DFT results

amorphous B70Si30 oxide by DFT-r2SCAN (remark: a learned potential made the glass) -> ε$_s$ 3.44
amorphous (SnO$_2$)$_{0.795}$(Ga$_2$O$_3$)$_{0.205}$ by r2SCAN+rVV10 (remark: a learned potential made the glass) -> mass density (ρ) 6.138 g cm⁻³, E-modulus 124 GPa, average cation CN 5.45, average bond distance 2.019 Å, formation energy E$_f$ -1.81 eV per atom
amorphous (SiO$_2$)$_{0.709}$(GeO$_2$)$_{0.233}$(P$_2$O$_5$)$_{0.058}$ by r2SCAN+rVV10 (remark: a learned potential made the glass) -> mass density (ρ) 2.604 g cm⁻³, E-modulus 53.2 GPa, average cation CN 4.02, average bond distance 1.641 Å, formation energy E$_f$ -2.60 eV per atom
amorphous Ge8S56Se36 by DFT-r2SCAN (remark: a learned potential made the glass) -> ε$_s$ 5.68
amorphous Ge$_{25}$Sb$_7$Se$_{68}$ (at.%) by r2SCAN+rVV10 (remark: a learned potential made the glass) -> mass density (ρ) 4.321 g cm⁻³, E-modulus 15.2 GPa, mean coordination number (MCN) 2.58, average bond distance 2.421 Å, formation energy E$_f$ -0.181 eV per atom
amorphous (MgO)$_{0.57}$(SiO$_2$)$_{0.313}$(Al$_2$O$_3$)$_{0.117}$ by a learned potential -> mass density (ρ) 2.772 g cm⁻³, atomic density 82.79 atoms/nm³, average cation coordination 4.483
amorphous (SiO$_2$)$_{0.687}$(BaO)$_{0.287}$(Al$_2$O$_3$)$_{0.026}$ by r2SCAN+rVV10 (remark: a learned potential made the glass) -> mass density (ρ) 3.451 g cm⁻³, E-modulus 58.2 GPa, average cation CN 5.02, average bond distance 2.141 Å, formation energy E$_f$ -3.11 eV per atom
amorphous In$_2$O$_3$–ZnO–Ga$_2$O$_3$ (58 mol% In$_2$O$_3$, 31.9 mol% ZnO, 10.1 mol% Ga$_2$O$_3$) by r2SCAN+rVV10 (remark: a learned potential made the glass) -> mass density (ρ) 6.572 g cm⁻³, E-modulus 105 GPa, average cation CN 5.23, average bond distance 2.105 Å, formation energy E$_f$ -1.77 eV per atom
amorphous Sn$_6$Ge$_{20}$Sb$_{31}$Te$_{43}$ (at.%) by r2SCAN with HSE06's shift (remark: a learned potential made the glass) -> n (λ = 1550 nm) 5.396
amorphous Si$_{39}$C$_{35}$O$_{10}$H$_{16}$ (at.%, 2.355 g/cc) by r2SCAN with HSE06's shift (remark: a learned potential made the glass; this method failed a lab check: refractive index) -> n (λ = 633 nm) 2.197
amorphous N$_{40}$Si$_{35}$H$_{25}$ (2.062 g/cc) by r2SCAN with HSE06's shift (remark: a learned potential made the glass; this method failed a lab check: refractive index) -> n (λ = 633 nm) 1.838
amorphous Ge$_{17}$As$_{31}$Te$_{23}$Se$_{29}$ (at.%) by r2SCAN with HSE06's shift (remark: a learned potential made the glass) -> n (λ = 1550 nm) 3.263